Within GGA-PBEsol, monoclinic potassium aluminum gallium sulfide K$_{2}$AlGaS$_{4}$ (space group C2, monoclinic) is found to have a density of 2.102 g/cm³, a mean distance to the nearest neighbour of 2.475 Å, a lattice constant a of 11.91 Å, a lattice constant b of 7.006 Å, a lattice constant c of 5.909 Å and a β of the conventional cell of 103.7 °. monoclinic VSSe (space group Cm, monoclinic) was studied in r2SCAN+D3(BJ), where its density equals 4.752 g/cm³, its mean distance to the nearest neighbour equals 2.395 Å, its lattice constant a equals 12.51 Å, its lattice constant b equals 3.248 Å, its lattice constant c equals 5.613 Å and its β of the conventional cell equals 96.94 °. Within HSE06+D3, Cu3Al2GaSe6 (space group C2) is found to have a density of 5.073 g/cm³, a mean distance to the nearest neighbour of 2.457 Å, a lattice constant a of 12.62 Å, a lattice constant b of 5.502 Å, a lattice constant c of 7.908 Å and a β of the conventional cell of 110.0 °. Within r²SCAN, MoNi2Ag (space group P4/mmm) is found to have a density of 9.971 g/cm³, a mean distance to the nearest neighbour of 2.614 Å, a lattice constant a of 2.687 Å, a lattice constant c of 7.408 Å and a mean distance from the Ag site to its 12 nearest neighbours of 2.709 Å. Within GGA-PBEsol, tetragonal Ti$_{3}$NbCu$_{2}$ intermetallic (space group P4/mmm, tetragonal) is found to have a density of 6.733 g/cm³, a mean distance to the nearest neighbour of 2.675 Å, a lattice constant a of 3.154 Å, a lattice constant c of 9.013 Å and a mean distance from the Nb site to its 8 nearest neighbours of 2.726 Å. rhombohedral iron iridium silicide Fe$_{6}$IrSi (space group R$\bar{3}$m, rhombohedral) was studied in r²SCAN, where its density equals 9.520 g/cm³, its mean distance to the nearest neighbour equals 2.464 Å, its lattice constant a equals 4.080 Å, its lattice constant c equals 20.16 Å and its mean distance from the Si site to its 8 nearest neighbours equals 2.492 Å. Within GGA-PBEsol, trigonal rubidium erbium vanadium oxide Rb$_{3}$ErV$_{2}$O$_{8}$ (space group P$\bar{3}$m1, trigonal) (remark: not the ground state) is found to have a density of 4.539 g/cm³, a mean distance to the nearest neighbour of 1.986 Å, a lattice constant a of 5.951 Å, a lattice constant c of 7.794 Å and a mean distance from the Rb site to its first shell of neighbours of 3.036 Å. Within r²SCAN, Ba2In7Sn (space group P-4m2) (remark: doubtful) is found to have a density of 6.486 g/cm³. Within r²SCAN, Ta7Pt (space group I4/mmm) is found to have a density of 17.28 g/cm³, a mean distance to the nearest neighbour of 2.812 Å, a lattice constant a of 4.616 Å, a lattice constant c of 13.18 Å and a mean distance from the Ta site to its first shell of neighbours of 2.988 Å. Mn2FeZn3 (space group P4/mmm) was studied in GGA-PBEsol (remark: not the ground state), where its density equals 8.005 g/cm³, its mean distance to the nearest neighbour equals 2.588 Å, its lattice constant a equals 2.628 Å, its lattice constant c equals 21.74 Å and its mean distance from the Zn site to its 14 nearest neighbours equals 2.751 Å. V2Ir (space group Fd-3m) was studied in GGA-PBEsol, where its density equals 12.62 g/cm³, its mean distance to the nearest neighbour equals 2.529 Å, its lattice constant a equals 6.765 Å and its mean distance from the V site to its 6 nearest neighbours equals 2.392 Å. Within GGA-PBEsol, Cu2ZnSiS3Te (space group P1) is found to have a density of 4.725 g/cm³, a mean distance to the nearest neighbour of 2.263 Å, a lattice constant a of 6.572 Å, a lattice constant b of 6.626 Å and a lattice constant c of 7.619 Å. Ti2TaMoC3 (space group P1) was studied in r²SCAN, where its density equals 8.239 g/cm³ and its mean distance to the nearest neighbour equals 2.109 Å. orthorhombic Sr$_{2}$Cr$_{3}$O$_{3}$S$_{2}$ (space group Pbam, orthorhombic) was studied in GGA-PBEsol, where its density equals 4.988 g/cm³, its mean distance to the nearest neighbour equals 2.250 Å, its lattice constant a equals 7.398 Å, its lattice constant b equals 9.956 Å, its lattice constant c equals 4.008 Å and its mean distance from the Cr site to its first shell of neighbours equals 2.004 Å. Within r²SCAN, orthorhombic Ga$_{3}$NAs$_{2}$ (space group Imm2, orthorhombic) is found to have a density of 5.626 g/cm³, a mean distance to the nearest neighbour of 2.137 Å, a lattice constant a of 3.740 Å, a lattice constant b of 11.27 Å, a lattice constant c of 5.225 Å and a mean distance from the Ga site to its first shell of neighbours of 2.043 Å. monoclinic ZrSnS$_{2}$Se$_{2}$ (space group Cm, monoclinic) was studied in r2SCAN+D3(BJ), where its density equals 4.832 g/cm³, its mean distance to the nearest neighbour equals 2.584 Å, its lattice constant a equals 13.69 Å, its lattice constant b equals 3.727 Å, its lattice constant c equals 6.555 Å and its β of the conventional cell equals 117.4 °. Within r²SCAN, orthorhombic Ga$_{4}$NP$_{2}$As (space group Pmm2, orthorhombic) is found to have a density of 4.886 g/cm³, a mean distance to the nearest neighbour of 2.177 Å, a lattice constant a of 3.727 Å, a lattice constant b of 7.525 Å, a lattice constant c of 5.208 Å and a mean distance from the Ga site to its first shell of neighbours of 2.234 Å. Within GGA-PBEsol, cubic ScHfIrCo intermetallic (space group F$\bar{4}$3m, cubic) ((110) biaxial strain, ε = -2%) is found to have a density of 12.66 g/cm³, a mean distance to the nearest neighbour of 2.686 Å, a shortest distance from Co to its first shell of neighbours of 2.683 Å, a longest distance from Co to its first shell of neighbours of 2.767 Å and a strain normal to the (110) plane of 1.935 %. triclinic Cd$_{2}$CoC$_{10}$N$_{4}$O$_{8}$H$_{14}$Cl$_{4}$ (space group P$\bar{1}$, triclinic) was studied in HSE, where its density equals 2.231 g/cm³, its mean distance to the nearest neighbour equals 1.312 Å, its lattice constant a equals 6.636 Å, its lattice constant c equals 10.64 Å and its mean distance from the Co site to its 4 nearest neighbours equals 2.098 Å. Au6In (space group R-3) (at 5 GPa) was studied in r²SCAN (remark: doubtful), where its density equals 17.46 g/cm³. Cs2HfF4Br2 (space group C2/m) was studied in GGA-PBEsol, where its density equals 4.565 g/cm³, its mean distance to the nearest neighbour equals 2.354 Å, its lattice constant a equals 14.07 Å, its lattice constant b equals 6.367 Å, its lattice constant c equals 5.527 Å and its β of the conventional cell equals 92.24 °. Within r²SCAN, orthorhombic Ca$_{2}$CO$_{4}$ (space group Pnma, orthorhombic) is found to have a density of 3.022 g/cm³, a mean distance to the nearest neighbour of 1.656 Å, a lattice constant a of 10.74 Å, a lattice constant b of 6.775 Å, a lattice constant c of 4.719 Å and a mean distance from the C site to its 4 nearest neighbours of 1.415 Å. Within r²SCAN, LaPd (space group P63/mmc) is found to have a density of 7.579 g/cm³, a mean distance to the nearest neighbour of 2.962 Å, a lattice constant a of 4.640 Å, a lattice constant c of 5.766 Å and a mean distance from the Pd site to its 8 nearest neighbours of 3.002 Å. monoclinic InPO (space group C2/m, monoclinic) was studied in r2SCAN+D3(BJ), where its density equals 4.697 g/cm³, its mean distance to the nearest neighbour equals 2.159 Å, its lattice constant a equals 9.659 Å, its lattice constant b equals 3.363 Å, its lattice constant c equals 8.030 Å and its β of the conventional cell equals 118.7 °.